Calculated properties

Formula & Case & Method & Remark & E$_B$(C 1s) (adsorbate-free surface E$_{vac}$ = 0, calibrated to one experimental line) [eV] \\
\hline
OH-terminated α-cristobalite SiO$_2$(101) bearing 4.9 single Si–OH groups per square nanometer & C atom (in a molecule with no bond to the surface; bonded to 3 H and C) of intact adsorbed RuCpEt(CO)2, coverage 0.61 per nm² & PBEsol ΔSCF on r2SCAN+rVV10 geometries & its lab check passed, but had no case like this & 290.35 \\
bare m-HfO$_2$(-111) surface & C atom (in C9H17N2Zr; bonded to H, 2 C and Zr; one of 5 alike) of the adsorbed product of the step ZrCp(NMe2)3 → Zr(C5H5)(NMe2)2* + NMe2*, coverage 0.76 per nm² & r2SCAN ΔSCF on r2SCAN+rVV10 geometries & its lab check passed, but had no case like this; the product may have lower forms & 290.19 \\
hydroxylated α-Al2O3(0001), with 15.3 bridging OH per nm² & C atom (in a molecule with no bond to the surface; bonded to 3 H and O) of intact adsorbed SiMe3(OMe), coverage 0.73 per nm² & r2SCAN ΔSCF on r2SCAN+rVV10 geometries & its lab check passed, but had no case like this & 291.17 \\